Calculated properties

Within rev-vdW-DF2, the band of the O-H stretch of weakly hydrogen-bonded OH bonded to Hf and Si (one mode per cell) at the reacting site after the step Al-O-H* + HfCl4 → Al-O-HfCl3* + HCl (earlier: AlMe3 monomer binds at O-H and loses Me as CH4, then H2O replaces the grafted group's Me with OH, releasing CH4 (twice)) on α-cristobalite SiO2(101) with 4.9 single silanols per nm² (1.6 nm² cell) (remark: such values missed their lab check in r2SCAN+rVV10; the product may have lower forms) is found to have a harmonic wavenumber of 3283 cm^-1.